Calculations on MoPt$_{3}$Cu$_{2}$ intermetallic (space group P4/mmm) with optPBE-vdW yield a density of states within about 0.4 eV of the Fermi energy of 0.704 states/eV per atom.